Simulation summary

| compound | system | method | remark | segregation energy from a substitutional site in bulk Mo (negative if bound) [eV] |
|---|---|---|---|---|
| Ta at the Σ7 (321)[-111] STGB of bcc Mo | solute swapped for a Mo atom 2.0 Å from the plane of the boundary, one per 0.93 nm² of boundary area | r²SCAN | this method missed its lab check | 0.17 |